{"compound": "tetragonal Cl4 Fr2 Sn1", "space_group": "I4/mmm, tetragonal", "method": "r²SCAN+SOC", "harmonic mean of the directional hole effective masses [m_0]": 0.224}
{"compound": "tetragonal Al2 Ge1 Mg1 N4", "space_group": "I4̄, tetragonal", "method": "HLE17", "remark": "doubtful", "harmonic mean of the directional hole effective masses [m_0]": 1.736}
{"compound": "rhombohedral Al4 As1 P2 Sb1", "space_group": "R3m, rhombohedral", "method": "r²SCAN+D3(BJ)", "harmonic mean of the directional hole effective masses [m_0]": 0.285}
{"compound": "LaTeF", "space_group": "P-6m2", "method": "DFT-r2SCAN", "harmonic mean of the directional hole effective masses [m_0]": 0.412, "Hill-averaged shear modulus G_H [GPa]": 39.19, "VRH Young's modulus [GPa]": 99.32, "c11 [GPa]": 131.8, "c12 [GPa]": 61.96}
{"compound": "Ca2Zn3O5", "space_group": "R3m", "method": "DFT-PBEsol", "harmonic mean of the directional hole effective masses [m_0]": 1.001}
{"compound": "LuGa4AlP6", "space_group": "P3m1", "method": "DFT-PBEsol", "harmonic mean of the directional hole effective masses [m_0]": 0.318}
{"compound": "tetragonal Ge2 Pt3 Sn1 Ti3", "space_group": "I4̄m2, tetragonal", "method": "TASK", "harmonic mean of the directional hole effective masses [m_0]": 0.583}
{"compound": "monoclinic Cd3 Mg1 S3 Se1", "space_group": "Pm, monoclinic", "method": "MS1", "harmonic mean of the directional hole effective masses [m_0]": 0.447}
{"compound": "monoclinic Cs5 F2 H3", "space_group": "C2/m, monoclinic", "method": "DFT-HSE06", "remark": "doubtful", "harmonic mean of the directional hole effective masses [m_0]": 1.909}
{"compound": "orthorhombic Cu2 S2 Se1 Si1", "space_group": "Imm2, orthorhombic", "method": "DFT-HSE06", "remark": "doubtful", "harmonic mean of the directional hole effective masses [m_0]": 1.053}
{"compound": "tetragonal Au1 La1 O1 Se1", "space_group": "P4/nmm, tetragonal", "method": "vdW-DF-C09", "harmonic mean of the directional hole effective masses [m_0]": 0.347}
{"compound": "BaPb2O3", "space_group": "C2/c", "method": "DFT-r2SCAN", "harmonic mean of the directional hole effective masses [m_0]": 0.675, "max. Γ phonon freq. (computed cell) [cm-1]": 528.1}